Compound  Case  Functional  Remark  Result
O-vacancy defect in a-In-Ga-Zn-O of metal composition In:Ga:Zn = 2:1:2 (atomic)  simulation cell of 161 atoms, sample ID 3  HISS + transition-state theory with r²SCAN prefactors  a learned potential made the glass; not checked against measurements  log10 of the defect's diffusivity in cm²/s (charge +2, at 100 °C) -22.5; log10 of the defect's diffusivity in cm²/s (charge +2, at 200 °C) -18.0; log10 of the defect's diffusivity in cm²/s (charge +2, at 300 °C) -15.0; log10 of the defect's diffusivity in cm²/s (charge +2, at 400 °C) -12.9
dissociation of adsorbed SiHCH3 into adsorbed SiCH3 and H on the Ni/Si-terminated NiSi(111) surface  -  harmonic transition-state theory on rev-vdW-DF2  this method missed its lab check on barriers; the surface itself rearranges; the saddle is mainly another motion than the bond's breaking  log10 of the forward rate constant in s⁻¹ (200 °C) 9.9; log10 of the forward rate constant in s⁻¹ (300 °C) 10.4; log10 of the forward rate constant in s⁻¹ (400 °C) 10.8; log10 of the backward rate constant in s⁻¹ (300 °C, per site at unit coverages) 2.4
amorphous Si3N4 with 4.3 NH2 and 4.3 NH per nm²  reaction N-H* + HfCp(OMe)3 → N-Hf(C5H5)(OMe)2* + MeOH (HfCp(OMe)3 = (cyclopentadienyl)trimethoxohafnium), 1.16 nm² cell, gas at 10 Pa  transition-state theory on HSE06-D3(BJ)//r²SCAN+rVV10  r2SCAN+rVV10 missed its lab check on sticking probabilities; its edge-sharing tetrahedra may be unusually reactive; one patch of a glass that a learned potential made; the slab has a lower form  Arrhenius activation energy of the reaction from the adsorbed state (250 °C) 0.61 eV; log10 of the rate constant of the reaction from the adsorbed state in s⁻¹ (250 °C) 7.4; log10 of the reverse rate constant in s⁻¹ (250 °C) 12.7; log10 of the reaction probability per collision (250 °C) -3.4
zincblende GaP  iron interstitial, best-case growth conditions for incorporation, μ_Fe = -0.09 eV with the elemental standard state as zero  r²SCAN with HSE06 band edges  a lower state may be missing; an unsure finite-size correction; not checked against measurements  formation energy with Fermi level at valence band top (charge +3) 1.56 eV